Computed values

r²SCAN+rVV10 gives CrMo2Se4S2 in Pc (at 600 K) a frequency ω at which the normalized cumulative κ$_L$ of 100 nm grains reaches 50% of 87 cm^-1 and a frequency ω at which the normalized cumulative κ$_L$ of 100 nm grains reaches 90% of 148 cm^-1.
r²SCAN+U predicts that hexagonal MnLa$_4$Si$_3$O$_{13}$ in P6$_3$, hexagonal (absolute temperature 600 K) has a median mean free path of heat-carrying phonons of 8.3 nm, a median group velocity v$_g$ of the heat carriers of 2.8 km/s and a median heat-carrier lifetime of 2.9 ps.
r²SCAN predicts that KLuO2 in R-3m (at 600 K) has a v$_{median}$ of heat carriers along the axis of largest κ of 2.3 km/s and a median lifetime of phonons carrying heat along the best-conducting direction of 3.9 ps.
r²SCAN gives the In 3d core level of cubic ordered In$_{0.875}$Al$_{0.125}$P in F$\bar{4}$3m, cubic (reference: indium, in space group 139) a binding energy relative to the valence band maximum of 443.77 eV, a shift in binding energy of -0.13 eV, an initial-state component of the XPS chemical shift of -0.77 eV and a final-state contribution to the CLS of 0.64 eV.
HSE06 gives conduction electrons in ErB2C2 in #127 a thermopower at 900 K for a doping level of 1e+18 cm⁻³ of -12 μV/K, a thermopower at 900 K for a doping level of 1e+19 cm⁻³ of -12 μV/K, a thermopower at 900 K for a doping level of 1e+20 cm⁻³ of -12 μV/K and a thermopower at 900 K for a doping level of 1e+21 cm⁻³ of -11 μV/K.
r²SCAN gives tetragonal sodium tetrathioantimonate in P$\bar{4}$2$_1$c, tetragonal (remark: signs depend on the cell's orientation) a piezoelectric stress coefficient e$_{14}$ of 0.40 C/m2 and a piezoelectric stress coefficient e$_{36}$ of 0.21 C/m2.
r²SCAN+U predicts that cubic MnBa$_2$TeO$_6$ in Fm$\bar{3}$m, cubic (absolute temperature 600 K) has a frequency ω at which the normalized cumulative κ$_L$ of 100 nm grains reaches 50% of 80 cm^-1 and a frequency ω at which the normalized cumulative κ$_L$ of 100 nm grains reaches 90% of 233 cm^-1.
HSE06 + SOC gives holes in YAgSn2Se4 in P2/m a peak relaxation-time-normalized power factor at 300 K of 19 ×10¹⁰ W/(m K² s), a peak relaxation-time-normalized power factor at 600 K of 46 ×10¹⁰ W/(m K² s) and a peak relaxation-time-normalized power factor at 900 K of 71 ×10¹⁰ W/(m K² s).